Computed values

r2SCAN run on C7 Mo3 Nb2 W2 (space group No. 156) finished: density of states within about 0.4 eV of the Fermi level = 0.349 states/eV per atom
PBEsol run on Cr2 In1 O8 Sc1 (space group No. 164) finished: volume = 15.8 Å³ per atom
HSE06 run on infinite-layer LaNiO2 finished: density of states within about 0.4 eV of the Fermi level = 0.159 states/eV per atom, largest spin moment on one atom = 1.038 μB
PBEsol run on Ag1 La2 Si1, film with its surfaces parallel to the (010) planes, about 9 Å thick, orientation given in the ordered crystal's axes, with lithium in place of the outermost silver finished: mean distance to the nearest neighbour = 2.864 Å, height between the outermost atoms = 6.918 Å, distance from a replaced site to the nearest atom of the rest of the film = 2.806 Å
PBEsol+DMFT run on La5 Ni1 Te2 (space group No. 55) finished: largest lasting moment of a d shell in the paramagnet = 0.115 μB, largest instantaneous moment of a d shell = 1.047 μB, mass enhancement of the quasiparticles = 1.051
WC run on Ag1 Cu1 Sr1 (space group No. 187), (11-20) surface plane, film 13.4 angstroms in thickness (remark: doubtful: it includes the strain energy of another functional's geometry) finished: surface energy = 0.84 J/m²
HSE06 run on Mg1 N2 Zr1 (space group No. 62) finished: lattice constant a = 6.415 Å, lattice constant b = 4.448 Å, lattice constant c = 7.391 Å, density = 4.521 g/cm³, mean distance to the nearest neighbour = 2.097 Å, shortest distance between two atoms = 2.078 Å
r2SCAN run on In1 La1 Y2 (space group No. 119) finished: lattice constant a = 4.822 Å, lattice constant c = 10.34 Å, density = 5.961 g/cm³, mean distance to the nearest neighbour = 3.410 Å, shortest distance between two atoms = 3.410 Å
HSE06 run on La6C2N (space group C2/m), (010) surface, 7.3 Å film finished: work function = 2.45 eV
HSE06 run on Bi1 C2 Ge1 Ti4 (space group No. 187) finished: density of states within about 0.4 eV of the Fermi level = 0.475 states/eV per atom
r²SCAN+D3(BJ)+SOC run on As1 Si2 Te3 Y6 (space group No. 2) finished: density of states within about 0.4 eV of the Fermi level = 0.224 states/eV per atom
HSE06 run on As1 Cu2 Ga6 P3 Te4 (space group No. 42) finished: energy of formation = -0.43 eV per atom